Relaxed structures from a DFT study of the gas-phase abstraction Cu(P(CH3)3)(acac) + CH3 → Cu(CH3C(O)CHC(CH2)O)(P(CH3)3) + CH4; acac: acetylacetonate

They can include metastable forms and fragments. Learned potentials proposed many of the starting structures.

A free molecule (8 C, 1 Cu, 15 H, 2 O and 1 P atoms, doublet), relaxed in ωB97X-D3(BJ):
27
pbc="F F F"
Cu 0.184 0.184 0.064
C 3.977 -1.311 -0.935
H 4.433 -2.192 -1.39
H 4.611 -0.489 -0.592
C 2.547 -1.206 -0.776
O 2.092 -0.138 -0.233
C 1.774 -2.305 -1.24
H 2.323 -3.139 -1.679
C 0.366 -2.424 -1.188
C -0.276 -3.683 -1.739
H -0.867 -4.16 -0.942
H -0.977 -3.405 -2.541
H 0.457 -4.402 -2.129
O -0.433 -1.564 -0.717
C -2.81 1.719 0.37
H -3.252 0.744 0.619
H -2.86 1.842 -0.722
H -3.389 2.521 0.854
P -1.065 1.734 0.897
C -1.206 1.71 2.714
H -1.864 2.515 3.078
H -1.611 0.738 3.034
H -0.207 1.827 3.158
C -0.572 3.457 0.567
H 0.444 3.622 0.953
H -0.553 3.629 -0.52
H -1.264 4.174 1.036

The reactants' complex (9 C, 1 Cu, 19 H, 2 O and 1 P atoms, doublet), relaxed in ωB97X-D3(BJ):
32
pbc="F F F"
Cu -0.478 -0.709 0.169
C 3.376 1.218 0.448
H 3.073 2.232 0.143
H 4.128 1.288 1.245
H 3.822 0.731 -0.433
C 2.144 0.441 0.868
O 1.247 0.324 -0.025
C 2.076 -0.072 2.173
H 2.924 0.113 2.834
C 0.987 -0.804 2.699
C 1.055 -1.277 4.136
H 0.19 -0.875 4.685
H 1.982 -0.974 4.642
H 0.97 -2.374 4.154
O -0.068 -1.116 2.076
C -3.078 0.45 -1.927
H -3.628 0.934 -1.106
H -3.329 0.949 -2.875
H -3.391 -0.602 -1.971
P -1.296 0.523 -1.582
C -0.901 2.297 -1.662
H -1.413 2.823 -0.843
H 0.183 2.409 -1.516
H -1.198 2.743 -2.623
C -0.533 -0.139 -3.092
H -0.868 0.399 -3.992
H -0.787 -1.205 -3.186
H 0.559 -0.052 -2.994
C -1.758 -2.203 -0.097
H -1.928 -2.479 -1.152
H -1.342 -3.067 0.445
H -2.722 -1.927 0.361
